First-principles data

We ran HSE06 ΔSCF on r²SCAN+rVV10 geometries on a surface Hf atom (bonded to 5 O and F, and to C of the adsorbate; 3.3 Å below the adsorbate-free surface's top heavy atom) beside intact adsorbed InMe3 on a-HfO₂ (6.7 F/nm²) (surface concentration Γ = 0.84 nm⁻²) (remark: its lab check passed, but had no case like this; one small patch, and a learned potential made the glass; the surface is metastable, as it has a lower form; its calibration, in a metal, may not carry over; less sure for a transition metal in a compound) and found that its Hf 4f7/2 core ionization energy (relative to the vacuum level of the surface with no adsorbate, calibrated using one experimental peak) is 22.67 eV.